Within harmonic transition-state theory on optB88-vdW//rev-vdW-DF2, the reaction Ru(CH2CHCHCH2)(PhEt)* → Ru(cyclo[C(CH2CH2)CHCHCHCHCH])(CH2CHCHCH2)* + H* on Ru(10-15) precovered with 5.9 O per nm² (1.69 nm² cell, PhEt: ethylbenzene) (remark: the same calculation in rev-vdW-DF2 missed its lab check on clean surfaces' barriers; the layer rearranges into a higher form than its reference, and a lower one may exist; the search may have missed a lower arrangement of the layer; may be too fast, as any rise to the separated fragments isn't counted) is found to have a log10 of the forward rate constant in s⁻¹ (200 °C) of 5.4, a log10 of the forward rate constant in s⁻¹ (300 °C) of 6.5, a log10 of the forward rate constant in s⁻¹ (400 °C) of 7.2 and a log10 of the reaction probability per collision from the gas (300 °C, if the layer doesn't block it) of 0.0. Within harmonic transition-state theory on optB88-vdW//rev-vdW-DF2, the reaction Rh(acac)(cod)* → Rh(cod)* + acac* on Rh(111) precovered with 23.5 B per nm² (1.57 nm² cell, acac: acetylacetonate, cod: 1,5-cyclooctadiene) (remark: the same calculation in rev-vdW-DF2 missed its lab check on clean surfaces' barriers; the surface itself rearranges; an adsorbed state may be short-lived; the layer has a lower arrangement that the search missed; the barrier may be far too high, as the path may not begin at the reactant's lowest pose; the saddle has no imaginary mode on a rigid slab; the search may have missed a lower arrangement of the layer; DFT didn't follow the whole path; the saddle is mainly another motion than the bond's breaking; may be too fast, as any rise to the separated fragments isn't counted) is found to have a log10 of the forward rate constant in s⁻¹ (200 °C) of 8.1, a log10 of the forward rate constant in s⁻¹ (300 °C) of 8.9 and a log10 of the forward rate constant in s⁻¹ (400 °C) of 9.5. Within harmonic transition-state theory on RPBE//rev-vdW-DF2, the surface reaction CH₂CCH(ads) + O(ads) → CHCCH(ads) + OH(ads) on Ir(100) is found to have a log10 of the forward rate constant in s⁻¹ (200 °C, per site at unit coverages) of 3.1, a log10 of the forward rate constant in s⁻¹ (300 °C, per site at unit coverages) of 4.8, a log10 of the forward rate constant in s⁻¹ (400 °C, per site at unit coverages) of 6.0 and a log10 of the backward rate constant in s⁻¹ (300 °C, per site at unit coverages) of 7.3. Within harmonic transition-state theory on optB88-vdW//rev-vdW-DF2, the elementary step Al(N(CH₃)₂)F* → N(CH₃)₂* + AlF* over RuAl(110) (Al/Ru-terminated) (remark: the same calculation in rev-vdW-DF2 missed its lab check on barriers) is found to have a log10 of the forward rate constant in s⁻¹ (200 °C) of 7.5, a log10 of the forward rate constant in s⁻¹ (300 °C) of 8.3, a log10 of the forward rate constant in s⁻¹ (400 °C) of 8.9 and a log10 of the backward rate constant in s⁻¹ (300 °C, per site at unit coverages) of 10.7. Within harmonic transition-state theory on r2SCAN+rVV10//rev-vdW-DF2, the reaction MoCpN(CO)* → MoCpN* + CO* on Mo(110) precovered with 10.7 O per nm² (supercell area of 1.12 nm²) (remark: the same calculation in rev-vdW-DF2 missed its lab check on clean surfaces' barriers; the layer rearranges into a higher form than its reference, and a lower one may exist; the layer has a lower arrangement that the search missed; the barrier may be far too high, as the path may not begin at the reactant's lowest pose) is found to have a log10 of the forward rate constant in s⁻¹ (200 °C) of -4.2, a log10 of the forward rate constant in s⁻¹ (300 °C) of -1.1 and a log10 of the forward rate constant in s⁻¹ (400 °C) of 1.0. Within harmonic transition-state theory on r2SCAN+rVV10//rev-vdW-DF2, CH₃CHO* → CH₃CO* + H* on the Al-terminated NiAl(100) surface (remark: the same calculation in rev-vdW-DF2 missed its lab check on barriers) is found to have a log10 of the forward rate constant in s⁻¹ (200 °C) of 8.0, a log10 of the forward rate constant in s⁻¹ (300 °C) of 9.0, a log10 of the forward rate constant in s⁻¹ (400 °C) of 9.6, a log10 of the backward rate constant in s⁻¹ (300 °C, per site at unit coverages) of 5.4 and a log10 of the reaction probability per collision from the gas (300 °C) of 0.0. the reaction Ti(N(CH3)2)3(Cp)* → Ti(cyclo[CCHCHCHCH])(N(CH3)2)3* + H* on Si-terminated C54-TiSi2(111) precovered with 17.6 Ti per nm² (supercell area of 1.82 nm²) was studied in harmonic transition-state theory on optB88-vdW//rev-vdW-DF2 (remark: the same calculation in rev-vdW-DF2 missed its lab check on clean surfaces' barriers; the program warned about an electronic state; an adsorbed state may be short-lived; may be too fast, as any rise to the separated fragments isn't counted), where its log10 of the forward rate constant in s⁻¹ (200 °C) equals 12.8, its log10 of the forward rate constant in s⁻¹ (300 °C) equals 12.9 and its log10 of the forward rate constant in s⁻¹ (400 °C) equals 13.1. Within harmonic transition-state theory on optB88-vdW//rev-vdW-DF2, AlH(CH₃)₂(ads) → Al(CH₃)₂(ads) + H(ads) on θ-CuAl₂(001) (Al termination, I precoverage 6.8 nm⁻²) (supercell area of 1.46 nm²) (remark: the same calculation in rev-vdW-DF2 missed its lab check on clean surfaces' barriers; the surface itself rearranges; an adsorbed state may be short-lived; the layer rearranges into a higher form than its reference, and a lower one may exist) is found to have a log10 of the forward rate constant in s⁻¹ (200 °C) of 5.5, a log10 of the forward rate constant in s⁻¹ (300 °C) of 6.8 and a log10 of the forward rate constant in s⁻¹ (400 °C) of 7.8.